First-principles data

NbRuMo6 in P4/mmm / WC / density of states within about 0.2 eV of the Fermi level 0.898 states/eV per atom
NiAgIr3 in Cm / DFT-PBEsol / lattice constant a 8.956 Å / lattice constant b 2.713 Å / lattice constant c 6.610 Å / density 17.80 g/cm³ / mean distance to the nearest neighbour 2.614 Å / β of the conventional cell 120.3 °
Ca3SeTe2 in P-3m1 / DFT (LDA) / elastic constant C13 32.05 GPa / elastic constant C33 80.57 GPa / elastic constant C44 39.90 GPa / Poisson's ratio (Hill average) 0.229 / longitudinal speed of sound in a polycrystal 4.513 km/s / transverse speed of sound in a polycrystal 2.675 km/s
ordered Zr0.5Ti0.5Se2 in P2/m, -3% strain applied along the [010] axis / HSE06+D3(BJ) / calculated band gap 0.0 eV
Ba2UNiO6 in Fm-3m / Hartree-Fock / net magnetic moment 0.2 μB/atom
NbWPd8 in P4/m / WC / density of states within about 0.2 eV of the Fermi level 0.727 states/eV per atom
Sn in Cmcm, +3% equibiaxial strain in (001), other strain components zero / DFT-r2SCAN / energy relative to the unstrained cell 19.52 meV/atom / mean in-plane stress, positive in tension 2.524 GPa
TaNb2Cr2N5 in Imm2, under 5 GPa pressure / DFT-PBEsol / net magnetic moment 0.5 μB/atom
Sr4Li4AsPBi2 in P-6m2 / TASK / mean electron effective mass 0.42 m_e
ordered Ga0.5Al0.5Te in P-6m2 / HSE06+D3 / volume 31 Å³/atom
CdScSbS in R3m / MACE-MPA-0 (machine-learned potential) / bulk modulus 33 GPa
Ag3TeSe4 in Cmmm, +1% uniaxial strain along [001], other dimensions held / DFT-PBEsol / energy relative to the unstrained cell 0.728 meV/atom / uniaxial stress, positive in tension 1.078 GPa
AgAl4 in R-3m, -2.4% uniaxial strain along [1-100] / DFT-HSE06 / calculated band gap 0.0 eV
MnRh2WO8 in Cmmm, -3.6% equibiaxial strain in (100), other strain components zero / PBEsol+DMFT / largest lasting moment of a d shell in the paramagnet 2.925 μB / largest instantaneous moment of a d shell 3.111 μB
Bi2CN2O2 in P-3m1 / SevenNet-l3i5 (machine-learned potential) / lowest optical phonon at the zone centre (negative if imaginary) 47.23 cm⁻¹
InB2N2Sb in P3m1 / r²SCAN+rVV10 / density 5.521 g/cm³ / mean distance to the nearest neighbour 1.775 Å / lattice constant a 2.916 Å / lattice constant c 11.69 Å / mean distance from the B site to its first shell of neighbours 1.589 Å
Hg6Se5Te in P-3m1, using the Sn6Se5Te cell parameters / MN12-SX / calculated band gap 0.0 eV
WMoIr2Co4 in Amm2, biaxial ε∥ = +1%, (001) plane / DFT-PBEsol / lattice constant a 4.182 Å / lattice constant b 5.315 Å / lattice constant c 8.996 Å / density 14.95 g/cm³ / mean distance to the nearest neighbour 2.547 Å / shortest distance from Ir to its first shell of neighbours 2.553 Å
C15 ScNi2, under 2.5 GPa pressure / DFT-PBEsol / density of states within about 0.2 eV of the Fermi level 0.697 states/eV per atom
TiTa2Mo in Fm-3m / DFT-HSE06 (remark: doubtful: it includes the strain energy of another functional's geometry) / energy relative to the Immm structure 46.81 meV/atom
CH4N2Se in Pmc2_1 / HSE06+D3 / volume 12 Å³/atom
C7H6N4Se3 in P-1 / r²SCAN+D3(BJ) / volume 13 Å³/atom
NaTaO2 in P63/mmc / DFT-PBEsol / hole mass (harmonic mean over directions) 0.630 m_e / shear modulus (Hill average) 114.0 GPa / Young's modulus (Hill average) 278.4 GPa / elastic constant C11 411.1 GPa / elastic constant C12 113.2 GPa
Ga2Sn4BiAs in C2 / DFT (LDA) / calculated band gap 0.0 eV
LaTlSe2 in R-3m / GW (G₀W₀@PBE) / calculated band gap 2.8 eV
CaSc2FeS6 in R-3 / DFT-HSE06 / largest spin moment on one atom 2.493 μB
MnNi3Co in I4mm / DFT-PBEsol / net magnetic moment 1.4 μB/atom
Cr4ZrSe8 in P-3m1 / DFT-r2SCAN / net magnetic moment 0.9 μB/atom
In2BAs3 in I4/mmm / DFT-r2SCAN / density 6.332 g/cm³ / mean distance to the nearest neighbour 2.396 Å / lattice constant a 3.716 Å / lattice constant c 17.67 Å / mean distance from the B site to its 6 nearest neighbours 2.413 Å
Hf2PdN in Cmcm, +1% uniaxial strain along [100] / DFT-HSE06 / calculated band gap 0.0 eV
BaSrCeFeO6 in F-43m / PBEsol+SOC / density of states within about 0.2 eV of the Fermi level 0.479 states/eV per atom / largest spin moment on one atom 1.741 μB / largest orbital moment on one atom, in size 0.077 μB
K2Fe2AlGaH12 in C2, biaxial ε∥ = -1.5%, (001) plane / PET-OMAD-S+D3(BJ) (machine-learned potential) / volume 10 Å³/atom